Computed values

- L21 Co₂MnSb, pair: Co Mn: PET-OMATPES scaled to r2SCAN, in a cluster expansion on structures that the potential relaxed and DFT didn't share of antisites at 1000 K by a learned potential's cluster expansion, scaled to DFT 0.0 %, ordering energy by a learned potential's cluster expansion, scaled to DFT 255 meV per atom